First-principles data

Compound  Space group  Case  Theory  Remark  Highest zone-center phonon [cm⁻¹]
ordered CdS₀.₅Te₀.₅  P4̄m2  -  Stillinger-Weber (force field)  without LO-TO splitting  362
ordered W₀.₅Mo₀.₅SSe  P6̄m2  under uniaxial strain of -2% in the [11̄00] direction  GFN1-xTB (tight binding)  without LO-TO splitting  442
AgAlCl4  P-42c  -  r²SCAN  without LO-TO splitting  509
Ba₂OPbSr  P4/mmm  -  PET-MAD-S 1.6 (machine-learned potential)  without LO-TO splitting  212